crystal & space group & theory & electronic DOS at the Fermi energy [per eV per atom] \\
\hline
orthorhombic intermetallic VFeIrPt & Pmmm, No. 47 & r2SCAN & 0.49 \\
orthorhombic intermetallic Sr2NiAuIn4 & Amm2, No. 38 & r2SCAN & 0.43 \\
monoclinic scandium platinum germanide (Sc3PtGe3) & C2/m, No. 12 & r2SCAN & 0.42 \\
monoclinic vanadium nickel phosphide (V3NiP4) & Pm, No. 6 & r2SCAN & 0.34 \\